Computed values

gaseous BCl2Br (name: bromodichloroborane) was studied in binary-encounter-Bethe (BEB) theory on G0W0 levels//ωB97X-D3(BJ) (remark: not checked against measurements), where its total electron-impact ionization cross section at 12 eV equals 0.155 Å², its total electron-impact ionization cross section at 15 eV equals 1.66 Å², its total electron-impact ionization cross section at 20 eV equals 4.76 Å², its total electron-impact ionization cross section at 30 eV equals 8.83 Å², its total electron-impact ionization cross section at 50 eV equals 11.9 Å² and its total electron-impact ionization cross section at 70 eV equals 12.3 Å².
Within binary-encounter-Bethe (BEB) theory on G0W0 levels//ωB97X-D3(BJ), gaseous SnCl3(OiPr) (name: trichloro(isopropoxo)tin) (remark: not checked against measurements) is found to have a total electron-impact ionization cross section at 12 eV of 0.130 Å², a total electron-impact ionization cross section at 15 eV of 2.50 Å², a total electron-impact ionization cross section at 20 eV of 8.02 Å², a total electron-impact ionization cross section at 30 eV of 15.8 Å², a total electron-impact ionization cross section at 50 eV of 22.1 Å² and a total electron-impact ionization cross section at 70 eV of 23.3 Å².
Within binary-encounter-Bethe (BEB) theory on Hartree-Fock orbitals with an ωB97M-V threshold, gaseous MoO2(NEtMe) (name: (ethylmethylamido)dioxomolybdenum) (remark: not checked against measurements) is found to have a total electron-impact ionization cross section at 12 eV of 0.469 Å².
Within binary-encounter-Bethe (BEB) theory on G0W0 levels//ωB97X-D3(BJ), gaseous HfMeF3 (name: trifluoro(methyl)hafnium) (remark: not checked against measurements) is found to have a total electron-impact ionization cross section at 12 eV of 0.110 Å², a total electron-impact ionization cross section at 15 eV of 0.496 Å², a total electron-impact ionization cross section at 20 eV of 2.50 Å², a total electron-impact ionization cross section at 30 eV of 5.75 Å², a total electron-impact ionization cross section at 50 eV of 8.84 Å² and a total electron-impact ionization cross section at 70 eV of 10.0 Å².
gaseous PbCl2 (name: lead dichloride) was studied in binary-encounter-Bethe (BEB) theory on G0W0 levels//ωB97X-D3(BJ) (remark: not checked against measurements; too low, as an outer core shell is left out), where its total electron-impact ionization cross section at 12 eV equals 0.505 Å², its total electron-impact ionization cross section at 15 eV equals 2.61 Å², its total electron-impact ionization cross section at 20 eV equals 5.60 Å², its total electron-impact ionization cross section at 30 eV equals 9.19 Å², its total electron-impact ionization cross section at 50 eV equals 11.5 Å² and its total electron-impact ionization cross section at 70 eV equals 11.5 Å².
Within binary-encounter-Bethe (BEB) theory on Hartree-Fock orbitals with an ωB97M-V threshold, gaseous PdF(hfac) (name: fluoro(hexafluoroacetylacetonato)palladium) (remark: not checked against measurements) is found to have a total electron-impact ionization cross section at 12 eV of 0.182 Å², a total electron-impact ionization cross section at 15 eV of 0.643 Å², a total electron-impact ionization cross section at 20 eV of 2.56 Å², a total electron-impact ionization cross section at 30 eV of 8.21 Å², a total electron-impact ionization cross section at 50 eV of 15.1 Å² and a total electron-impact ionization cross section at 70 eV of 18.0 Å².
Within binary-encounter-Bethe (BEB) theory on G0W0 levels//ωB97X-D3(BJ), gaseous YCl2Br (name: bromodichloroyttrium) (remark: not checked against measurements) is found to have a total electron-impact ionization cross section at 12 eV of 0.323 Å², a total electron-impact ionization cross section at 15 eV of 3.07 Å², a total electron-impact ionization cross section at 20 eV of 7.06 Å², a total electron-impact ionization cross section at 30 eV of 11.7 Å², a total electron-impact ionization cross section at 50 eV of 15.1 Å² and a total electron-impact ionization cross section at 70 eV of 15.4 Å².
Within binary-encounter-Bethe (BEB) theory on Hartree-Fock orbitals with an ωB97M-V threshold, gaseous OsCl4 (name: osmium tetrachloride) (remark: not checked against measurements; a ground state's spin is unsure) is found to have a total electron-impact ionization cross section at 12 eV of 0.240 Å² and a total electron-impact ionization cross section at 15 eV of 1.59 Å².
Within binary-encounter-Bethe (BEB) theory on G0W0 levels//ωB97X-D3(BJ), gaseous SiH2=NH (name: silanimine) (remark: not checked against measurements) is found to have a total electron-impact ionization cross section at 12 eV of 0.442 Å², a total electron-impact ionization cross section at 15 eV of 1.26 Å², a total electron-impact ionization cross section at 20 eV of 2.84 Å², a total electron-impact ionization cross section at 30 eV of 4.98 Å², a total electron-impact ionization cross section at 50 eV of 6.50 Å² and a total electron-impact ionization cross section at 70 eV of 6.70 Å².